Calculated properties

Formula, Case, Method, Remark, Result
baddeleyite-type hafnium dioxide, "technetium dopant on a hafnium site, charge +1, spin 1, about C1 symmetry, nucleus: Hf with 7 O at 2.03 to 2.24 Å, 3.41 Å from the atom with the most spin", PBEsol on HSE06 geometries, hardly checked against measurements for such a metal; the isotropic part lacks core polarization, isotropic ¹⁷⁷Hf hyperfine coupling a 9.74 MHz; axial ¹⁷⁷Hf hyperfine coupling b (A∥ = a + 2b) 0.76 MHz
α-cristobalite SiO2(101) with 4.9 single silanols per nm², "band of the antisymmetric N-C stretch of CH3 bonded to N (mixed with the rock of CH3 bonded to N; the 3rd highest in wavenumber of 3 such; one mode per cell) at the reacting site after the step Hf-O-H* + SiH(NMe2)3 → Hf-O-SiH(NMe2)2* + HNMe2 (earlier: HfCl4 binds at O-H and loses Cl as HCl, then H2O replaces the grafted group's Cl with OH, releasing HCl (three times)), 1.6 nm² cell", r2SCAN+rVV10, not checked against measurements; the product may have lower forms, "infrared intensity (per cell, field normal to the surface) 20 km/mol"